Relaxed structures from a DFT study of interstitial H near the interface of Hf0.5Zr0.5O2/SiO2 on Si(001)

They can include metastable forms and reference structures, such as a clean host or a free molecule. Learned potentials proposed many of the starting structures, and made any amorphous part.

A periodic cell (H5Hf17O130Si122Zr16, charge +1), relaxed in r2SCAN:
290
Lattice="10.8885 0 0 0 10.8885 0 1.0861 -0.355 38.0228" pbc="T T T"
O 2.863 2.746 0.123
O 8.336 8.119 0.181
Si 4.046 3.869 0.276
Si 9.471 9.283 0.273
Si 1.609 1.746 0.429
Si 2.028 7.076 0.403
Si 4.127 9.409 0.416
Si 7.216 6.982 0.495
Si 7.527 1.809 0.578
Si 9.201 3.591 0.6
Si 2.852 0.072 1.616
Si 5.691 2.803 1.648
Si 0.26 8.173 1.551
Si 8.506 0.037 1.724
Si 3.058 5.48 1.724
Si 5.656 8.216 1.74
Si 8.333 5.401 1.791
Si 0.122 2.788 1.856
Si 4.294 1.401 2.977
Si 9.805 6.814 2.998
Si 1.555 9.555 3.001
Si 1.585 4.18 3.071
Si 4.372 6.824 3.129
Si 7.055 9.591 3.05
Si 9.81 1.316 3.197
Si 6.95 4.124 3.154
Si 5.654 0.052 4.383
Si 8.374 2.729 4.437
Si 2.954 2.763 4.377
Si 0.241 5.515 4.441
Si 2.94 8.212 4.383
Si 8.429 8.189 4.371
Si 0.286 -0.026 4.495
Si 5.676 5.49 4.533
Si 1.635 1.398 5.791
Si 7.008 1.388 5.78
Si 4.279 4.108 5.799
Si 9.759 4.116 5.773
Si 1.597 6.872 5.781
Si 7.086 6.86 5.807
Si 9.764 9.524 5.794
Si 4.311 9.567 5.762
Si 8.393 0.027 7.111
Si 0.243 2.756 7.131
Si 5.665 2.757 7.135
Si 2.943 5.503 7.132
Si 5.691 8.219 7.137
Si 2.981 0.044 7.159
Si 8.424 5.476 7.163
Si 0.237 8.188 7.161
Si 4.346 1.405 8.521
Si 9.746 1.391 8.478
Si 1.594 4.146 8.485
Si 7.026 4.111 8.495
Si 4.324 6.84 8.496
Si 9.778 6.837 8.534
Si 1.601 9.557 8.501
Si 7.061 9.576 8.499
Si 11.088 0.009 9.831
Si 2.988 2.817 9.828
Si 5.731 0.054 9.865
Si 8.375 2.74 9.852
Si 5.684 5.478 9.863
Si 11.136 5.475 9.88
Si 2.983 8.214 9.863
Si 8.403 8.211 9.872
Si 1.596 1.416 11.066
Si 9.715 4.126 11.187
Si 1.616 6.852 11.222
Si 7.03 6.853 11.22
Si 4.396 9.569 11.201
Si 7.058 1.387 11.289
Si 4.35 4.133 11.268
Si 9.737 9.567 11.27
Si 3.015 0.136 12.393
Si 11.083 2.69 12.417
Si 3 5.541 12.601
Si 8.391 5.515 12.578
Si 5.726 8.211 12.636
Si 11.14 8.206 12.585
Si 8.361 -0.009 12.701
Si 5.712 2.763 12.658
Si 1.544 4.076 13.693
Si 1.719 9.645 13.717
Si 4.313 1.358 13.946
Si 9.818 1.362 13.922
Si 7.067 4.16 14.008
Si 4.306 6.929 14.043
Si 9.77 6.863 13.971
Si 7.04 9.515 14.173
Si 0.6 0.215 15.13
Si 2.632 2.561 15.053
Si 10.974 5.212 15.086
Si 8.767 3.013 15.183
Si 3.33 8.79 15.175
Si 5.124 10.434 15.241
Si 5.912 5.782 15.309
Si 8.269 7.889 15.511
O 1.599 1.419 15.625
O 9.884 4.113 15.713
O 7.092 6.798 15.811
H 0.879 5.818 16.181
O 3.011 3.445 16.375
O 8.174 2.256 16.512
O 11.217 10.236 16.507
O 2.528 8.631 16.635
H 5.379 -0.043 16.654
O 5.199 5.345 16.714
O 8.907 8.147 17.031
Si 1.322 9.354 17.451
Si 2.573 3.451 17.924
Si 7.875 2.712 18.023
O 6.435 3.457 18.041
O 10.018 5.959 18.029
O 1.053 4.03 18.137
Si 5.32 4.623 18.133
Si 9.839 7.556 18.227
O 11.295 8.248 18.193
O 2.675 1.941 18.465
O 9.19 3.532 18.549
O 3.81 4.255 18.636
O 2.002 10.275 18.596
Si 10.478 4.54 18.665
O 7.631 1.436 18.958
O 5.95 5.581 19.297
Si 2.077 0.783 19.386
O 9.211 7.828 19.736
O 0.569 1.289 19.791
O 6.699 10.135 20.073
Si 7.604 0.586 20.312
O 10.654 4.78 20.259
O 9.183 0.254 20.626
O 2.977 0.596 20.719
Si 6.221 5.254 20.847
Si 10.512 1.046 21.058
O 7.701 4.809 21.339
Si 9.253 8.024 21.34
Hf 5.937 8.861 21.34
O 5.153 4.167 21.432
O 7.061 1.359 21.62
O 6.044 6.701 21.574
O 3.164 5.849 21.697
O 10.1 2.402 21.913
Zr 9.68 4.462 21.87
O 4.049 8.387 21.968
O 7.773 8.405 21.987
O 10.178 9.127 21.975
O 2.711 3.227 22.1
O 11.435 0.393 22.249
Si 3.765 4.428 22.196
O 9.458 6.639 22.212
O 1.512 7.859 22.224
Si 2.961 7.271 22.422
Hf 2.866 1.161 22.596
O 5.631 10.159 22.799
O 11.196 4.772 23.204
Zr 7.454 6.558 23.213
Zr 0.721 9.385 23.279
Hf 6.627 0.965 23.519
O 2.679 10.203 23.605
O 4.546 1.66 23.682
O 1.537 1.941 23.856
O 3.774 4.593 23.865
O 6.327 4.995 23.856
Hf 10.4 1.679 24.023
O 8.428 2.282 23.962
O 8.753 5.051 23.997
O 3.286 7.209 24.079
O 5.855 7.63 24.185
Zr 4.399 9.158 24.204
Hf 1.798 3.906 24.294
H 8.493 8.647 24.551
O 7.515 10.466 24.612
Zr 10.392 6.169 24.678
O 10.606 -0.158 24.76
O 8.56 7.689 24.759
O 11.411 7.973 24.793
Zr 7.49 3.751 25.113
Hf 4.974 5.945 25.087
O 6.519 1.856 25.431
O 10.931 3.09 25.389
O 1.285 5.547 25.462
O 4.911 10.637 25.626
Zr 4.501 2.285 25.749
O 2.651 3.094 25.974
O 5.481 4.052 26.058
O 3.562 8.699 26.105
Hf 2.062 7.316 26.174
O 6.716 6.213 26.366
O 9.677 6.067 26.512
Zr 6.91 10.639 26.506
O 3.672 6.024 26.581
O 8.763 9.592 26.715
O 1.628 0.72 26.818
Hf 10.591 10.411 26.841
O 7.954 3.751 27.021
Hf 8.291 7.555 26.987
O 10.003 1.419 27.144
O 1.249 9.08 27.059
Zr 3.161 10.411 27.171
Hf 0.959 2.66 27.276
O 4.384 1.274 27.498
O 6.505 8.832 27.518
O 7.21 1.123 28.04
Zr 6.478 4.933 28.028
O 1.841 6.824 28.172
O 9.945 7.769 28.248
O 10.364 3.886 28.257
Hf 8.833 2.442 28.419
O 2.217 3.769 28.433
Zr 3.368 5.468 28.636
O 4.872 3.786 28.66
O 8.019 6.14 28.669
O 5.198 6.496 28.893
O 10.606 10.288 28.934
Hf 9.96 5.777 28.953
O 2.768 9.68 29.039
Zr 11.667 8.454 29.133
Zr 5.56 1.881 29.222
O 0.944 1.808 29.396
Hf 5.782 8.418 29.404
O 7.272 3.393 29.47
O 5.351 10.51 29.588
O 3.732 1.502 30.065
O 9.235 1.829 30.31
Hf 2.339 2.946 30.313
O 11.101 6.828 30.286
O 7.391 8.264 30.399
O 2.888 5.084 30.501
Zr 10.864 0.451 30.674
Hf 3.63 10.381 30.677
O 9.536 4.653 30.829
O 4.495 8.537 31
O 11.729 9.319 31.019
O 5.823 2.472 31.322
Zr 7.887 3.195 31.498
O 1.926 0.819 31.702
O 1.016 3.648 31.734
Si 7.702 8.393 31.986
Si 10.557 4.478 32.071
O 7.059 4.914 32.142
O 3.472 3.333 32.182
O 2.403 7.186 32.347
O 9.159 7.819 32.251
Hf 11.15 7.82 32.287
O 9.859 0.098 32.386
O 7.45 9.931 32.399
Si 4.813 2.551 32.601
Zr 2.507 5.148 32.613
O 7.771 1.669 32.728
O 11.21 5.77 32.775
O 6.503 7.565 32.795
O 3.167 9.799 32.794
O 4.242 1.054 32.946
Si 8.385 0.216 33.039
Si 2.712 0.439 33.103
O 4.731 5.927 33.06
Hf 4.065 7.929 33.051
O 9.728 3.562 33.155
Si 6.383 5.925 33.176
O 5.435 3.268 33.924
O 11.179 8.729 34.033
O 1.906 0.756 34.423
O 2.442 5.215 34.56
O 7.202 5.833 34.579
O 8.233 0.041 34.655
Si 9.966 3.42 34.824
O 3.424 7.631 34.906
O 11.5 2.873 35.141
O 8.771 2.489 35.34
O 9.264 7.461 35.324
O 3.475 2.529 35.395
O 9.63 4.9 35.365
Si 1.945 1.948 35.541
Si 5.105 2.783 35.467
Si 10.748 8.154 35.475
O 6.184 1.552 35.626
Si 8.489 6.057 35.565
Si 2.452 6.486 35.569
Si 7.796 1.225 35.672
O 11.83 7.006 35.833
O 5.44 3.816 36.681
O 10.806 9.253 36.692
O 1.864 1.276 37.007
O 2.885 5.92 37.021
O 7.867 6.006 37.06
O 8.162 0.779 37.165
H 5.857 9.621 37.222
H 10.77 3.651 37.289
O 4.127 7.919 37.963

A periodic cell (H5Hf17O130Si122Zr16, charge +1), relaxed in r2SCAN:
290
Lattice="10.8885 0 0 0 10.8885 0 1.0861 -0.355 38.0228" pbc="T T T"
O 2.844 2.737 0.118
O 8.315 8.111 0.176
Si 4.025 3.86 0.275
Si 9.451 9.275 0.267
Si 1.589 1.736 0.424
Si 2.007 7.065 0.399
Si 4.106 9.398 0.413
Si 7.197 6.973 0.492
Si 7.507 1.801 0.577
Si 9.18 3.582 0.598
Si 0.239 8.163 1.546
Si 2.831 0.061 1.612
Si 5.67 2.794 1.647
Si 8.484 0.027 1.721
Si 3.036 5.47 1.722
Si 5.636 8.205 1.737
Si 8.312 5.393 1.789
Si 0.102 2.778 1.852
Si 4.272 1.391 2.974
Si 9.784 6.805 2.995
Si 1.533 9.545 2.998
Si 7.034 9.581 3.047
Si 1.563 4.17 3.069
Si 4.35 6.814 3.127
Si 9.789 1.306 3.193
Si 6.929 4.115 3.151
Si 5.632 0.041 4.381
Si 8.352 2.719 4.434
Si 2.932 2.752 4.375
Si 0.219 5.505 4.438
Si 2.918 8.202 4.38
Si 8.407 8.179 4.369
Si 0.264 -0.036 4.493
Si 5.654 5.48 4.532
Si 1.612 1.387 5.788
Si 6.985 1.378 5.777
Si 4.257 4.096 5.798
Si 9.737 4.106 5.77
Si 7.064 6.85 5.804
Si 1.574 6.862 5.778
Si 9.741 9.514 5.792
Si 4.288 9.556 5.759
Si 8.37 0.017 7.108
Si 0.219 2.746 7.128
Si 5.642 2.745 7.135
Si 2.919 5.491 7.129
Si 5.667 8.207 7.134
Si 2.957 0.032 7.157
Si 8.401 5.465 7.162
Si 0.214 8.177 7.159
Si 4.322 1.393 8.521
Si 9.722 1.381 8.475
Si 1.571 4.135 8.482
Si 7.003 4.1 8.494
Si 4.3 6.828 8.493
Si 9.754 6.826 8.533
Si 1.576 9.546 8.499
Si 7.036 9.566 8.495
Si 11.063 -0.001 9.828
Si 2.962 2.805 9.826
Si 5.706 0.039 9.865
Si 8.351 2.729 9.851
Si 5.658 5.466 9.861
Si 11.112 5.464 9.877
Si 2.959 8.2 9.86
Si 8.377 8.201 9.869
Si 1.569 1.406 11.066
Si 9.692 4.114 11.185
Si 1.593 6.839 11.221
Si 7.002 6.843 11.216
Si 4.37 9.552 11.201
Si 7.033 1.375 11.286
Si 4.324 4.121 11.266
Si 9.71 9.559 11.266
Si 2.99 0.122 12.388
Si 11.059 2.68 12.421
Si 2.975 5.527 12.603
Si 8.365 5.506 12.568
Si 5.696 8.191 12.641
Si 11.114 8.197 12.578
Si 8.333 -0.019 12.702
Si 5.685 2.748 12.654
Si 1.521 4.064 13.7
Si 1.69 9.635 13.713
Si 4.286 1.342 13.943
Si 9.788 1.355 13.926
Si 7.039 4.152 13.995
Si 9.741 6.857 13.96
Si 4.278 6.906 14.055
Si 7.006 9.505 14.169
Si 0.573 0.207 15.126
Si 2.612 2.546 15.057
Si 10.948 5.212 15.08
Si 8.737 3.017 15.177
Si 3.291 8.767 15.176
Si 5.088 10.415 15.243
Si 5.889 5.755 15.321
Si 8.237 7.88 15.498
O 1.574 1.406 15.627
O 9.854 4.117 15.702
O 7.065 6.786 15.8
H 0.844 5.828 16.175
O 3.016 3.42 16.378
O 8.127 2.284 16.508
O 11.18 10.221 16.498
O 2.471 8.592 16.625
H 5.346 -0.059 16.654
O 5.221 5.297 16.74
O 8.87 8.142 17.017
Si 1.279 9.335 17.445
Si 2.566 3.446 17.924
Si 7.889 2.71 18.039
O 9.985 5.962 18.043
O 6.448 3.445 18.141
O 1.056 4.054 18.107
Si 5.325 4.611 18.18
Si 9.785 7.558 18.227
O 11.238 8.258 18.213
O 2.619 1.937 18.476
O 9.224 3.511 18.535
O 1.986 10.262 18.567
O 3.808 4.226 18.651
Si 10.485 4.546 18.663
O 7.696 1.389 18.93
O 5.916 5.594 19.34
Si 2.029 0.759 19.373
O 9.111 7.841 19.72
O 11.395 1.223 19.782
O 6.705 10.115 20.075
Si 7.577 0.587 20.303
O 10.701 4.779 20.251
O 2.924 0.574 20.709
O 9.122 0.266 20.757
Si 6.323 5.218 20.86
Si 10.496 1.033 21.089
O 7.783 4.611 21.176
Si 9.236 8.03 21.323
Hf 6.014 8.807 21.348
O 6.937 1.404 21.55
O 5.231 4.167 21.487
O 6.266 6.683 21.588
O 3.226 5.823 21.694
O 10.148 2.411 21.934
Zr 9.702 4.474 21.855
O 10.284 9.069 21.867
O 4.136 8.335 21.986
O 2.755 3.208 22.078
O 9.383 6.617 22.149
O 7.843 8.525 22.098
Si 3.816 4.4 22.199
O 1.59 7.853 22.21
O 11.43 0.374 22.27
Si 3.02 7.238 22.422
Hf 2.824 1.149 22.577
O 5.683 10.14 22.805
O 11.247 4.834 23.211
Zr 0.734 9.33 23.268
Hf 6.552 1.002 23.429
Zr 7.561 6.645 23.381
O 2.684 10.188 23.59
O 4.541 1.652 23.657
O 1.526 1.956 23.846
O 8.405 2.238 23.908
O 3.804 4.558 23.873
O 6.391 5.033 23.878
Hf 10.394 1.666 24.025
O 8.809 4.976 23.987
O 3.33 7.17 24.083
O 5.886 7.664 24.249
Zr 4.408 9.15 24.199
Hf 1.802 3.919 24.285
H 8.081 9.705 24.313
O 7.617 10.517 24.56
O 10.602 -0.186 24.749
Zr 10.382 6.104 24.779
O 11.456 7.906 24.776
O 8.673 7.528 24.855
Zr 7.506 3.711 25.09
Hf 4.989 5.936 25.08
O 6.528 1.81 25.396
O 10.914 3.1 25.375
O 1.321 5.502 25.533
O 4.999 10.593 25.58
Zr 4.505 2.294 25.738
O 2.653 3.056 25.967
O 5.497 4.031 26.035
O 3.548 8.719 26.092
Hf 2.078 7.301 26.176
O 6.702 6.215 26.387
Zr 6.884 -0.245 26.589
O 3.709 6.03 26.594
O 9.744 5.985 26.655
O 8.71 9.633 26.687
O 1.605 0.712 26.817
Hf 10.571 10.399 26.834
Hf 8.301 7.55 26.905
O 7.948 3.726 27.008
O 1.24 9.076 27.044
O 9.981 1.413 27.117
Zr 3.134 10.404 27.176
Hf 0.95 2.659 27.265
O 4.408 1.234 27.462
O 6.49 8.844 27.53
Zr 6.484 4.932 28.026
O 7.194 1.104 28.058
O 1.858 6.838 28.18
O 9.927 7.816 28.206
O 10.359 3.855 28.27
Hf 8.847 2.442 28.424
O 2.209 3.765 28.422
O 4.865 3.771 28.637
Zr 3.364 5.463 28.636
O 8.007 6.133 28.675
Hf 9.944 5.786 28.894
O 5.196 6.478 28.914
O 10.592 10.3 28.923
O 2.743 9.694 29.036
Zr 11.643 8.456 29.121
Zr 5.544 1.89 29.23
O 0.931 1.801 29.386
Hf 5.779 8.397 29.416
O 7.264 3.376 29.462
O 5.343 10.501 29.592
O 3.716 1.501 30.043
O 9.222 1.813 30.309
Hf 2.318 2.941 30.306
O 11.061 6.837 30.258
O 7.385 8.257 30.411
O 2.873 5.072 30.497
Zr 10.851 0.446 30.673
Hf 3.625 10.379 30.673
O 9.516 4.63 30.816
O 4.475 8.528 30.992
O 11.702 9.316 31.012
O 5.805 2.473 31.317
Zr 7.878 3.196 31.495
O 1.917 0.813 31.693
O 0.999 3.634 31.73
Si 7.686 8.386 31.999
Si 10.537 4.466 32.055
O 7.038 4.909 32.138
O 3.452 3.323 32.178
O 2.384 7.178 32.337
O 9.139 7.807 32.27
Hf 11.128 7.812 32.275
O 9.845 0.094 32.386
O 7.434 9.925 32.407
Si 4.796 2.548 32.598
Zr 2.486 5.138 32.609
O 7.754 1.665 32.72
O 11.194 5.761 32.752
O 6.479 7.559 32.799
O 3.153 9.793 32.788
O 4.23 1.046 32.932
Si 8.371 0.214 33.037
Hf 4.043 7.919 33.049
Si 2.699 0.433 33.096
O 9.711 3.557 33.149
O 4.71 5.918 33.058
Si 6.362 5.917 33.175
O 5.416 3.263 33.921
O 11.166 8.714 34.025
O 1.892 0.751 34.415
O 2.416 5.208 34.555
O 7.183 5.824 34.576
O 8.221 0.042 34.654
Si 9.949 3.417 34.818
O 3.4 7.622 34.901
O 11.481 2.865 35.136
O 8.751 2.49 35.337
O 9.244 7.457 35.32
O 3.458 2.522 35.389
O 9.617 4.898 35.357
Si 1.927 1.942 35.536
Si 5.087 2.778 35.465
Si 10.729 8.147 35.468
O 6.166 1.547 35.622
Si 8.472 6.051 35.56
Si 2.428 6.477 35.566
Si 7.779 1.224 35.669
O 11.807 6.998 35.832
O 5.42 3.81 36.68
O 10.786 9.246 36.686
O 1.846 1.267 37.001
O 2.864 5.91 37.017
O 7.851 5.996 37.056
O 8.144 0.776 37.162
H 5.836 9.609 37.22
H 10.747 3.641 37.286
O 4.107 7.908 37.959

A periodic cell (H5Hf17O130Si122Zr16, charge -1), relaxed in r2SCAN:
290
Lattice="10.8885 0 0 0 10.8885 0 1.0861 -0.355 38.0228" pbc="T T T"
O 2.86 2.732 0.169
O 8.323 8.115 0.219
Si 4.041 3.856 0.282
Si 9.47 9.268 0.261
Si 1.598 1.731 0.423
Si 2.019 7.053 0.372
Si 4.119 9.398 0.43
Si 7.207 6.967 0.492
Si 7.517 1.795 0.569
Si 9.191 3.576 0.608
Si 0.252 8.146 1.541
Si 2.835 0.056 1.626
Si 8.495 0.019 1.718
Si 5.682 2.783 1.655
Si 3.038 5.465 1.721
Si 5.644 8.193 1.749
Si 8.315 5.383 1.799
Si 0.107 2.762 1.862
Si 4.281 1.382 2.984
Si 9.793 6.794 2.999
Si 1.536 9.528 3.004
Si 1.569 4.159 3.074
Si 4.349 6.804 3.134
Si 7.044 9.573 3.051
Si 9.789 1.294 3.202
Si 6.934 4.103 3.164
Si 5.637 0.025 4.391
Si 2.935 2.74 4.384
Si 8.354 2.704 4.45
Si 0.22 5.488 4.446
Si 2.918 8.187 4.394
Si 8.412 8.165 4.375
Si 5.651 5.466 4.541
Si 0.263 10.834 4.501
Si 1.612 1.371 5.797
Si 6.986 1.361 5.794
Si 4.256 4.081 5.813
Si 9.739 4.09 5.784
Si 1.573 6.843 5.793
Si 7.064 6.835 5.813
Si 4.291 9.541 5.773
Si 9.74 9.495 5.806
Si 8.365 -0.007 7.127
Si 0.218 2.725 7.144
Si 2.913 5.469 7.148
Si 5.666 8.188 7.149
Si 2.955 0.016 7.171
Si 5.639 2.727 7.151
Si 8.397 5.447 7.174
Si 0.209 8.155 7.176
Si 4.316 1.377 8.54
Si 9.72 1.357 8.491
Si 1.564 4.111 8.509
Si 7.002 4.08 8.512
Si 4.298 6.807 8.507
Si 1.573 9.526 8.513
Si 7.03 9.543 8.521
Si 9.747 6.803 8.553
Si 11.059 -0.025 9.848
Si 5.695 0.023 9.887
Si 8.349 2.702 9.868
Si 2.954 2.779 9.857
Si 5.65 5.441 9.878
Si 11.097 5.436 9.905
Si 2.952 8.177 9.872
Si 8.369 8.171 9.896
Si 1.56 1.376 11.099
Si 9.682 4.075 11.221
Si 1.586 6.817 11.235
Si 6.991 6.808 11.244
Si 4.352 9.535 11.217
Si 7.028 1.357 11.309
Si 4.319 4.1 11.294
Si 9.708 9.532 11.287
Si 2.965 0.081 12.43
Si 11.057 2.646 12.465
Si 8.333 5.448 12.604
Si 2.964 5.511 12.625
Si 5.68 8.178 12.647
Si 11.11 8.166 12.601
Si 8.33 -0.043 12.719
Si 5.678 2.726 12.685
Si 1.529 4.037 13.735
Si 1.666 9.6 13.774
Si 4.278 1.309 13.96
Si 9.779 1.314 13.966
Si 9.732 6.803 13.952
Si 7.006 4.115 14.071
Si 4.254 6.918 14.063
Si 7.001 9.475 14.174
Si 2.623 2.518 15.098
Si 10.938 5.175 15.103
Si 0.558 0.172 15.203
Si 8.72 2.955 15.236
Si 3.28 8.767 15.247
Si 5.835 5.769 15.349
Si 5.096 10.395 15.266
Si 8.242 7.839 15.477
O 1.564 1.388 15.621
O 9.846 4.072 15.696
O 7.056 6.762 15.788
H 0.85 5.803 16.175
O 3.037 3.33 16.438
O 8.169 2.187 16.565
O 11.222 10.247 16.607
H 5.376 -0.063 16.665
O 5.062 5.451 16.745
O 2.497 8.636 16.709
O 8.932 8.108 16.942
Si 1.304 9.352 17.582
O 6.489 3.641 17.857
Si 2.573 3.374 17.995
O 10.026 5.914 17.97
Si 7.835 2.757 18.054
O 1.054 3.98 18.11
Si 5.29 4.687 18.151
Si 9.789 7.503 18.202
O 11.235 8.232 18.24
O 9.219 3.483 18.529
O 2.651 1.885 18.588
O 3.817 4.2 18.658
Si 10.489 4.516 18.683
O 2.014 10.24 18.728
O 7.34 1.589 19.024
O 5.893 5.618 19.322
Si 2.094 0.74 19.579
O 8.982 7.743 19.604
O 0.588 1.201 19.959
O 6.61 10.116 19.971
O 10.707 4.809 20.24
O 9.104 0.28 20.315
Si 7.498 0.569 20.266
Si 6.364 5.246 20.838
O 2.984 0.606 20.909
O 7.812 4.585 21.045
Si 10.324 1.023 21.055
Si 9.217 8.023 21.199
Hf 5.995 8.837 21.334
O 5.294 4.185 21.477
O 6.362 6.717 21.529
O 10.443 8.952 21.467
O 7.142 1.195 21.698
O 3.279 5.779 21.707
O 10.01 2.441 21.824
Zr 9.68 4.477 21.861
O 4.128 8.271 21.9
O 7.891 8.636 22.015
O 9.329 6.638 22.078
O 2.865 3.178 22.206
O 1.537 7.672 22.21
Si 3.91 4.393 22.256
O 10.805 0.26 22.405
Si 3.019 7.203 22.411
O 5.516 10.243 22.657
Hf 3.109 1.097 22.841
Zr 0.663 9.249 23.133
O 11.271 4.832 23.168
O 2.541 10.003 23.238
Zr 7.597 6.733 23.385
Hf 6.686 0.852 23.607
O 4.888 1.907 23.612
O 1.472 1.868 23.658
O 6.441 5.097 23.837
O 8.395 2.291 23.911
O 3.845 4.61 23.91
Hf 10.343 1.558 24.004
O 8.842 4.997 23.961
O 3.347 7.215 24.081
O 5.877 7.683 24.107
Hf 1.813 3.856 24.191
Zr 4.381 9.236 24.155
H 8.139 0.033 24.702
O 11.484 7.882 24.726
O 10.776 -0.212 24.823
Zr 10.439 6.077 24.782
O 8.747 7.514 24.852
Hf 5.033 5.985 25.036
O 3.517 0.407 25.087
Zr 7.499 3.733 25.06
O 5.914 10.244 25.092
O 10.974 3.101 25.296
O 1.4 5.504 25.485
O 6.604 1.78 25.552
Zr 4.528 2.256 25.71
O 2.667 3.046 25.911
O 5.554 4.085 25.992
Hf 2.148 7.344 26.087
O 3.68 8.791 26.075
O 6.733 6.293 26.362
Zr 7.134 -0.167 26.565
O 3.764 6.082 26.574
O 8.827 9.62 26.6
O 9.817 6.003 26.671
Hf 10.633 10.465 26.838
Hf 8.349 7.583 26.88
O 1.487 0.833 27.028
O 9.884 1.464 27.049
O 7.984 3.776 26.991
O 1.294 9.125 26.97
Zr 3.082 10.538 26.964
Hf 0.927 2.763 27.185
O 4.608 1.059 27.392
O 6.65 8.899 27.589
Zr 6.502 4.958 27.963
O 1.88 6.863 28.116
O 7.257 1.127 28.183
O 9.986 7.861 28.203
O 10.381 3.905 28.268
Hf 8.853 2.495 28.427
O 2.236 3.787 28.384
O 4.891 3.752 28.567
Zr 3.389 5.496 28.571
O 8.045 6.156 28.645
Hf 9.98 5.844 28.865
O 5.219 6.501 28.892
O 10.625 10.332 28.948
O 2.794 9.698 28.966
Zr 0.841 8.502 29.079
Zr 5.588 1.875 29.212
Hf 5.817 8.439 29.375
O 0.886 1.894 29.473
O 7.282 3.443 29.468
O 5.399 10.529 29.695
O 3.716 1.515 29.974
O 9.221 1.857 30.338
Hf 2.351 2.975 30.268
O 11.118 6.895 30.256
O 7.392 8.254 30.425
O 2.901 5.113 30.461
Hf 3.607 10.373 30.598
Zr 10.879 0.49 30.666
O 9.554 4.662 30.834
O 4.476 8.519 30.977
O 0.911 9.358 30.999
O 5.842 2.488 31.324
Zr 7.91 3.221 31.465
O 1.97 0.851 31.702
O 1.058 3.693 31.745
Si 7.714 8.427 31.993
Si 10.582 4.504 32.059
O 3.503 3.368 32.153
O 7.092 4.942 32.156
Hf 11.168 7.853 32.222
O 2.411 7.216 32.334
O 9.175 7.869 32.273
O 9.883 0.124 32.404
O 7.461 9.969 32.398
Si 4.834 2.591 32.594
Zr 2.522 5.179 32.552
O 7.795 1.717 32.76
O 11.219 5.81 32.756
O 6.523 7.603 32.828
O 3.221 9.834 32.799
Si 8.403 0.253 33.025
O 4.27 1.119 33.015
O 4.752 5.952 33.04
Hf 4.088 7.962 32.993
Si 2.758 0.469 33.086
O 9.78 3.583 33.172
Si 6.398 5.955 33.168
O 5.438 3.32 33.934
O 11.209 8.722 34.022
O 1.936 0.774 34.414
O 2.456 5.218 34.527
O 7.209 5.85 34.589
O 8.249 0.058 34.653
Si 9.994 3.436 34.819
O 3.451 7.643 34.891
O 11.518 2.884 35.181
O 9.285 7.463 35.349
O 3.491 2.546 35.442
O 8.807 2.504 35.37
O 9.647 4.906 35.392
Si 10.779 8.146 35.448
Si 1.964 1.953 35.531
Si 5.116 2.807 35.455
Si 2.481 6.491 35.52
O 6.204 1.585 35.63
Si 8.502 6.061 35.556
Si 7.814 1.246 35.651
O 11.862 7.011 35.848
O 5.442 3.816 36.707
O 10.811 9.236 36.695
O 1.873 1.266 37.006
O 2.911 5.912 36.99
O 7.872 6.004 37.061
O 8.154 0.782 37.159
H 5.857 9.618 37.247
H 10.777 3.65 37.31
O 4.118 7.913 37.985
